* AlN (P63mc, hexagonal), cleavage along a (10-10) plane doped with C at N sites, wurtzite phase, C areal density 1.62 nm⁻², i.e. 1 per 4 in-plane primitive cells, no net charge, cleavage between atomic layers separated by 1.79 Å, mixed Al/N termination on each side: PBEsol on rescaled r2SCAN geometries (remark: not checked against measurements) change in the rigid work of separation per C atom (from the pure crystal's) -0.63 eV, peak traction (in rigid separation, estimated at r2SCAN's peak opening) 41.7 GPa, relative change in the peak traction (from the pure crystal's, estimated at r2SCAN's peak opening) -1.0 %